r2SCAN+rVV10 run on Rb₂UTe₄ [I4/mmm, #139] finished: Drude plasma frequency = 0.54 eV, root-mean-square Fermi velocity = 1.46 ×10⁵ m/s, λ × ρ0 = 354 ×10⁻¹⁶ Ω m², min. plasma freq. = 0.21 eV, highest plasma frequency ωp in any direction = 0.65 eV, ρλ along the most favorable axis = 250 ×10⁻¹⁶ Ω m²
r²SCAN run on RuRh₃Zn₂ [P4/mmm, #123] finished: Ru 4d projected DOS at the Fermi level (states/eV per Ru atom) = 1.00, Rh 4d projected DOS at the Fermi level (states/eV per Rh atom) = 0.71, Zn 3d projected DOS at the Fermi level (states/eV per Zn atom) = 0.017
r²SCAN run on Cd₄SeF₆ [R-3m, #166] finished: principal component of the electric field gradient at the selenium site = 8.23 ×10²¹ V/m², Se-site field-gradient asymmetry parameter = 0.00
r²SCAN run on YPd₃Al₂ [P6/mmm, #191] finished: worst-axis ρ0λ = 17.9 ×10⁻¹⁶ Ω m²